{"formula": "N_O defect in amorphous InGaZnO₄", "case": "oxygen position formerly bound to gallium (1.82 Å) and indium (2.10, 2.11 Å), electron chemical potential at the CBM, atomic references ½N₂ and ½O₂", "xc": "DD-PBE0", "remark": "a learned potential made the glass; not checked against measurements, and a related check on crystals missed; a single hole may be bound too weakly; one site in one model", "defect formation energy E^f[X^q] for q = 0 [eV]": 4.50}
{"formula": "clean (0001) face of Al₂O₃ in the alpha phase", "case": "surface Al atom (bonded to 5 O; 1.5 Å below the adsorbate-free surface's top heavy atom) beside reacted SiMe3F (split into C2H6FSi (on Al and O) and CH3 (on Al)), coverage = 0.73/nm2", "xc": "PBEsol ΔSCF on r2SCAN+rVV10 geometries", "remark": "its lab check passed, but had no case like this; other products may be lower", "Al 2p3/2 CLS relative to the substrate component [eV]": 0.27}
{"formula": "ordered Hf₀.₅Zr₀.₅O₂", "sg": "Pc", "case": "oxygen self-interstitial, defect with net charge -2 in the polar orthorhombic polymorph, (001) planes occupied alternately by hafnium and zirconium", "xc": "r²SCAN", "q_Bader(O) for one atom 0.0 Å from the defect center [e]": -1.26, "⟨q_Bader⟩ over 2 Zr atoms at 2.1 Å from the defect centre [e]": 2.65, "q_Bader(Hf) for one atom 2.1 Å from the defect center [e]": 2.64, "q_Bader(O) for one atom 2.3 Å from the defect center [e]": -1.29, "⟨q_Bader⟩ over 3 O atoms at 2.4 Å from the defect centre [e]": -1.31, "q_Bader(O) for one atom 2.5 Å from the defect center [e]": -1.33}
{"formula": "lithium aluminide", "sg": "Fd3̄m", "case": "random distribution of Al on the Li sublattice, 12% of Li sites, equivalent to 6.2 per 100 total lattice sites", "xc": "PBEsol", "remark": "a cell changed shape, which a film might not allow", "ρ [g/cm^3]": 1.88, "(V − V_perfect)/V_perfect at equal number of lattice sites (uncertainty ≥ 0.5 pp) [%]": 1.1}
{"formula": "Mg substituting for Ru at the Σ3 (112)[11̄0] symmetric tilt grain boundary in CsCl-type RuAl", "case": "2.29 solute atoms/nm²", "xc": "r2SCAN + Landauer transport", "remark": "this method missed its lab check on pure metals' clean boundaries; the solute changed the boundary's structure; may not be converged", "increase in resistance-area product over the clean boundary [fΩ m²]": 0.527, "resistance–area product (RA) [fΩ m²]": 1.18, "1 − T̄ (T̄ = mean electron transmission probability) [%]": 61.8, "specific Landauer conductance (per unit area) [×10¹⁵ S/m²]": 0.5227}
{"formula": "polar orthorhombic (Pca21) HfO2 with La on 6.25% of the cation sites and Nb on 6.25% of the cation sites", "case": "(001) film at 0% biaxial strain, one quasi-random Hf28La2Nb2O64 cell, single domain, axis 1 the long one and 3 along the polarization as counted from fluorite", "xc": "r2SCAN+rVV10", "remark": "not checked against measurements", "d33,f along the film normal [pm/V]": -4.33}
{"formula": "polar orthorhombic (Pca21) HfO2 with Ce on 6.25% of the cation sites", "case": "(111) film at -3% biaxial strain, one quasi-random Hf30Ce2O64 cell, single domain, axis 1 the long one and 3 along the polarization as counted from fluorite", "xc": "LDA", "remark": "not checked against measurements", "33 component of the piezoelectric stress tensor e [C m⁻²]": -2.31, "31 component of the piezoelectric stress tensor e [C m⁻²]": -0.94, "32 component of the piezoelectric stress tensor e [C m⁻²]": -1.60, "15 component of the piezoelectric stress tensor e [C m⁻²]": 0.00, "24 component of the piezoelectric stress tensor e [C m⁻²]": 0.84}
{"formula": "TiN(111), with a full layer of O in the places of the next N, after adsorbing 6.5 F per nm²", "case": "removal of one surface atom as TiF2(g), cell area 0.93 nm²", "xc": "RPBE//r2SCAN+rVV10", "remark": "not checked against measurements; a rebuilt layer, which a real surface needn't reach; an upper bound", "removal energy at the easiest site found, with any ligands taken from the surface [eV]": 4.27}
{"formula": "c-silicon", "case": "complex formed by aluminum on a lattice site and nitrogen on a lattice site, charge 0, C3v symmetry, atom: the defect's Al, with 1 N and 3 Si as neighbours", "xc": "r²SCAN", "largest eigenvalue of the on-site force-constant matrix (all other atoms held fixed) [eV/Å²]": 10.5, "on-site IFC (intermediate axis, other atoms fixed) [eV/Å²]": 10.4, "on-site IFC (softest axis, other atoms fixed) [eV/Å²]": 8.05}
{"formula": "hafnium nitride", "sg": "Fm3̄m", "case": "vacancy-mediated zinc diffusion, substitutional on the Hf site, paired with V_Hf", "xc": "r²SCAN", "remark": "this method missed its lab check", "activation energy of diffusion at a fixed vacancy concentration [eV]": 3.76}
{"formula": "wurtzite AlN (0001) slab model (space group P63mc, 2 cation layers, no substrate)", "case": "bare, faces named by its polarization as cut", "xc": "r2SCAN+rVV10", "remark": "not checked against measurements; the film left that phase as it relaxed, and what it became depends on the search", "effective coordination number CN_eff for cation plane 1, starting from the surface with positive polarization charge": 3.3, "effective coordination number CN_eff for cation plane 2, starting from the surface with positive polarization charge": 3.3}
{"formula": "an isolated pair of neutral O and Ta atoms", "case": "lowest electronic state found, relative to the separate atoms", "xc": "scalar-relativistic Hartree-Fock", "remark": "not checked against measurements; lacks spin-orbit coupling, which matters here", "two-body interaction energy at 0.8 Å separation [eV]": 146.1, "two-body interaction energy at 0.9 Å separation [eV]": 82.40, "two-body interaction energy at 1 Å separation [eV]": 46.26, "two-body interaction energy at 1.1 Å separation [eV]": 25.08, "two-body interaction energy at 1.2 Å separation [eV]": 12.28, "two-body interaction energy at 1.3 Å separation [eV]": 4.398}
{"formula": "gaseous MoO2(SiBr(OSiH3)2)Br", "xc": "ωB97X-D3(BJ)", "remark": "a species has a lower, rearranged form", "dipole moment [D]": 1.41}
{"formula": "gas-phase dissociative ionization e⁻ + n-C5H12 → nBu⁺ (rearranged) + CH3 + 2 e⁻", "case": "parent molecule: pentane", "xc": "CCSD(T)//ωB97X-D3(BJ)", "minimum energy thermochemically required for the reaction at 0 K [eV]": 10.89}
{"formula": "hexagonal wurtzite Al₀.₇₅Sc₀.₂₅N with a cation-site Hf fraction of 2.08% and an anion-site C fraction of 2.08%", "case": "fully relaxed, single Al₃₅Sc₁₂HfCN₄₇ SQS", "xc": "r²SCAN", "longitudinal sound velocity v_33^D [km/s]": 8.97}
{"formula": "isolated slab with 6 metal-atom layers built from bulk ferroelectric Pca21 HfO₂ in the (001) orientation", "case": "P along [001], 1×2 supercell, 2 each of OH⁻ on the (+) polar surface and H⁺ on the (−) polar surface, Hf-site doping with 1 Mg plus 1 O vacancy per 52 Å² supercell, Mg in cation layer 1 counted from the (+) surface", "xc": "LDA on r2SCAN+rVV10 geometries", "remark": "not checked against measurements; sensitive to the arrangement of H", "dopant-induced shift in the vacuum-level step ΔE_vac (P+ surface minus P− surface) [eV]": -0.28}
{"formula": "cyclo[CH₂CH₂CH₂CH₂CH₂CH₂CHCH]* → cyclo[CH₂CH₂CH₂CHCH₂CH₂CHCH]* + H* on Cu(111)", "xc": "RPBE//rev-vdW-DF2", "E_TS − E(gas-phase reactant) [eV]": 2.25}
{"formula": "monoclinic zirconia", "sg": "P2₁/c", "case": "germanium dopant on a zirconium site, charge +1, spin 1/2, about C1 symmetry, nucleus: Ge with 6 O at 1.85 to 2.18 Å, part of the defect, 2.88 Å from the atom with the most spin", "xc": "r2SCAN on HSE06 geometries", "remark": "the isotropic part lacks core polarization", "a_iso(⁷³Ge) [MHz]": 0.04, "⁷³Ge axial hyperfine parameter b (defined by A∥ = a + 2b) [MHz]": -0.10}
{"formula": "gas-phase dissociation IrH(chd)⁺ → Ir(chd)⁺ + H", "case": "chd: 1,3-cyclohexadiene", "xc": "ωB97M-V//ωB97X-D3(BJ)", "remark": "not checked against measurements", "D(0 K) [eV]": 2.24}
{"formula": "Mo", "sg": "Im-3m", "case": "Ga on Mo's site at the 1/2⟨111⟩ screw dislocation, Burgers vector 1/2⟨111⟩, line along ⟨111⟩, one defect per 8.1 Å of line", "xc": "r2SCAN on PBEsol geometries", "remark": "this method missed its lab check in other metals", "defect–dislocation interaction energy, with attraction counted as positive [eV]": 0.57}
{"formula": "gas-phase dissociation SiMe2(NMe2)⁻ → SiMe2 + NMe2⁻", "xc": "ωB97M-V//ωB97X-D3(BJ)", "remark": "not checked against measurements", "D(0 K) [eV]": 3.21}
{"formula": "tetragonal (P42/nmc) HfO₂ co-doped with Al on 3.12% and Sc on 3.12% of the cation sites, with compensating vacancies on 1.56% of the O sites", "case": "fully relaxed, single Hf₃₀AlScO₆₃ SQS", "xc": "LDA", "remark": "not checked against measurements; the tetragonal cell is distorted, and is tetragonal only on average", "shortest pseudocubic lattice parameter [angstrom]": 5.010, "intermediate-length cell edge in the pseudocubic setting [angstrom]": 5.026, "max(a_pc, b_pc, c_pc) [angstrom]": 5.101}
{"formula": "zinc-blende ZnSe", "sg": "F-43m", "case": "interstitial Cu", "xc": "r²SCAN", "Bader charge on Cu for defect charge state q = +1 [e]": 0.40}
{"formula": "CuAu-I ordered InGaAs2", "sg": "P-4m2", "case": "Si on Ga's site next to interstitial H, In and Ga in alternate (001) planes (the real alloy is mostly random), charge 0", "xc": "r²SCAN", "⟨q_Bader⟩ over 2 In atoms at 4.4 Å from the defect centre [e]": 0.71, "⟨q_Bader⟩ over 2 Ga atoms at 4.5 Å from the defect centre [e]": 0.68, "⟨q_Bader⟩ over 2 In atoms at 4.5 Å from the defect centre [e]": 0.71, "q_Bader(Ga) for one atom 5.4 Å from the defect center [e]": 0.66}